{"compound": "NH(ads) on CoAl(110), mixed Al–Co termination", "system": "0.91 nm² surface supercell", "method": "rev-vdW-DF2", "remark": "not checked against measurements; the surface itself rearranges; may be far too high, as forms that rebuild the surface were set aside", "average formation energy per adsorbate at a coverage of 15.4 nm⁻², relative to gas-phase NH3 and H2 [eV]": 0.38}
{"compound": "Si-terminated tetragonal WSi2(112) with an adlayer of O atoms", "system": "1.24 nm² surface supercell", "method": "r²SCAN+rVV10//rev-vdW-DF2", "remark": "not checked against measurements; lies above a mixture of thinner and denser layers in rev-vdW-DF2", "average formation energy per adsorbate at a coverage of 2.4 nm⁻², relative to gas-phase O2 [eV]": -3.63, "average formation energy per adsorbate at a coverage of 4.8 nm⁻², relative to gas-phase O2 [eV]": -3.69}